Calculated properties

We ran PBEsol on HSE06 bands+SOC on germanium monosulfide in P3m1, #156 and found that its average μh in the strain plane at 300 K is 21.07 cm2/V·s and its p-type carrier mobility at 300 K, perpendicular to the plane of applied strain is 101.3 cm2/V·s. When GeS (orthorhombic, Pnma) is measured, the hole mobility is 90 cm²/(V s).